Task: estimate the DFT-PBEsol result for the (10-10) surface of trigonal TaMoN<sub>2</sub> (tantalum molybdenum nitride) (#164) (thickness t = 9.9 Å).
Answer: mean distance to the nearest neighbour 2.129 Å, distance between the film's outermost nuclei 8.708 Å and shortest distance between two atoms 2.087 Å

Q: What does DFT-PBE give for Ta2N (P-3m1)?
A: The formation energy is -0.81 eV per atom.
When Ta2N (phase not stated) is measured, the formation enthalpy is -65 kcal/mol (298 K).